[B2GP-PLYP-D3(BJ)//ωB97X-D3(BJ)] the gas-phase dissociative electron attachment e⁻ + SiH3F → SiH2F + H⁻ (remark: not checked against measurements): thermodynamic threshold energy at 0 K = 3.40 eV
[PBE0-D3(BJ)//ωB97X-D3(BJ)] the gas-phase ion-pair formation e⁻ + AlMe(NMe3) → Al(NMe3)⁺ + CH3⁻ + e⁻ (remark: not checked against measurements): thermodynamic threshold energy at 0 K = 7.62 eV
[PBE0-D3(BJ)//ωB97X-D3(BJ)] the gas-phase ion-pair formation e⁻ + SnCl2(C2H4) → SnCl(C2H4)⁺ + Cl⁻ + e⁻ (remark: not checked against measurements): thermodynamic threshold energy at 0 K = 6.97 eV
[B2GP-PLYP-D3(BJ)//ωB97X-D3(BJ)] gas-phase dissociative electron attachment e⁻ + LaMe2(OH) → LaMe(OH)⁻ + CH3 (remark: not checked against measurements): thermodynamic threshold energy at 0 K = 1.84 eV
[ωB97M-V//ωB97X-D3(BJ)] dissociative electron attachment to gas-phase CoCl2(NH3) producing CoCl2⁻ and NH3 (remark: not checked against measurements): thermodynamic threshold energy at 0 K = -1.46 eV
[CCSD(T)//ωB97X-D3(BJ)] gas-phase dissociative ionization e⁻ + In(MeCp) → In + MeCp⁺ + 2 e⁻ (remark: not checked against measurements; a ground state's spin is unsure): thermodynamic threshold energy at 0 K = 11.23 eV
[ωB97M-V//ωB97X-D3(BJ)] the gas-phase dissociative ionization e⁻ + Ru(C2H4) → Ru + C2H4⁺ + 2 e⁻ (remark: not checked against measurements; an atom's spin-orbit lowering may be too small): thermodynamic threshold energy at 0 K = 11.79 eV
[ωB97M-V//ωB97X-D3(BJ)] the gas-phase dissociative ionization e⁻ + RuOCl2 → RuOCl⁺ + Cl + 2 e⁻ (remark: not checked against measurements; a ground state's spin is unsure): thermodynamic threshold energy at 0 K = 12.51 eV
[PBE0-D3(BJ)//ωB97X-D3(BJ)] gas-phase dissociative ionization e⁻ + n-C6H14 → CH3CH2CH2CH2CH2 + CH3⁺ + 2 e⁻, parent molecule: hexane: thermodynamic threshold energy at 0 K = 13.68 eV
[r²SCAN-D4//ωB97X-D3(BJ)] gas-phase negative ion formation via e⁻ + RhHF2 → RhF2⁻ + H (remark: not checked against measurements): thermodynamic threshold energy at 0 K = -0.15 eV
[B2GP-PLYP-D3(BJ)//ωB97X-D3(BJ)] ionizing collision of an electron with a free SnBr2I molecule producing SnBrI + Br⁺ + 2e (remark: not checked against measurements): thermodynamic threshold energy at 0 K = 13.15 eV
[B2GP-PLYP-D3(BJ)//ωB97X-D3(BJ)] gas-phase ion-pair formation e⁻ + Hf(NEtMe)2 → Hf(NEtMe)⁺ + NEtMe⁻ + e⁻ (remark: not checked against measurements): thermodynamic threshold energy at 0 K = 9.12 eV
[PBE0-D3(BJ)//ωB97X-D3(BJ)] the gas-phase dissociative electron attachment e⁻ + tfac → CH3C(O)CHCO⁻ + CF3, parent molecule: the neutral radical of the trifluoroacetylacetonato ligand (remark: not checked against measurements): thermodynamic threshold energy at 0 K = 0.33 eV
[ωB97M-V//ωB97X-D3(BJ)] dissociative ionization of gaseous Te(SH)2 to Te(SH)⁺ + SH + 2e⁻ by electron impact (remark: not checked against measurements; a ground state's spin is unsure): thermodynamic threshold energy at 0 K = 10.69 eV
[ωB97M-V//ωB97X-D3(BJ)] gas-phase negative ion formation via e⁻ + RhOBr2 → RhBr2 + O⁻ (remark: not checked against measurements; unsure, as CCSD(T) disagrees): thermodynamic threshold energy at 0 K = 1.75 eV
[PBE0-D3(BJ)//ωB97X-D3(BJ)] ionizing collision of an electron with a free TaCl2Br3 molecule producing TaClBr3 + Cl⁺ + 2e (remark: not checked against measurements): thermodynamic threshold energy at 0 K = 16.54 eV